{"compound": "Bi4Hg2CaBa", "space_group": "#74", "method": "LDA", "remark": "doubtful", "electronic density of states near the Fermi level (within about 0.4 eV) [states/eV per atom]": 0.441}
{"compound": "SnZrHfTe6", "space_group": "#156", "method": "TPSS", "calculated VBM–CBM gap [eV]": 0.00}
{"compound": "SnTi3", "space_group": "#221", "system": "+1.6% biaxial strain in the (001) plane, other dimensions held", "method": "WC", "mean magnitude of the group velocity on the Fermi surface [10⁵ m/s]": 1.759}
{"compound": "NbFeIrNi", "space_group": "Pmmm", "system": "-4.5% biaxial strain in the (001) plane", "method": "PBEsol", "atomic orbital magnetic moment (most magnetic element) [μ_B]": 0.057, "strain-induced change in total energy [meV/atom]": 68.83, "⟨σ_∥⟩ (tension positive) [GPa]": -19.61}
{"compound": "Al5Pt2Ti", "space_group": "#10", "method": "r2SCAN", "electronic density of states near the Fermi level (within about 0.2 eV) [states/eV per atom]": 0.487}
{"compound": "AuPt2Ni2Sc", "space_group": "#44", "method": "r2SCAN", "electronic density of states near the Fermi level (within about 0.2 eV) [states/eV per atom]": 0.715}
{"compound": "Ir2SbAsS2", "space_group": "#4", "system": "+6.75% shear strain between [100] and [010]", "method": "DSH", "calculated VBM–CBM gap [eV]": 1.72}
{"compound": "moganite (SiO2)", "system": "-3% uniaxial strain along [100]", "method": "DD-r2SCANH", "calculated VBM–CBM gap [eV]": 10.42, "measured": "unstrained SiO2 (phase not stated): band gap 9.0 eV (300 K)"}
{"compound": "Hg2Zn3S4Se", "space_group": "#119", "method": "PET-OMat-S (machine-learned potential)", "bulk modulus [GPa]": 58}
{"compound": "Ta2Zr2C3", "space_group": "#12", "method": "MACE-MPA-0 (machine-learned potential)", "enthalpy of formation [eV/atom]": -0.76}
{"compound": "ordered Ta0.875Nb0.125", "space_group": "#47", "method": "HSE06", "remark": "doubtful: it includes the strain energy of another functional's geometry", "enthalpy of formation [eV/atom]": -0.01}
{"compound": "Pt7Co6Fe", "space_group": "#12", "system": "+3% biaxial strain in the (001) plane, other dimensions held", "method": "PBEsol", "magnetic moment [Bohr magnetons per atom]": 1.22}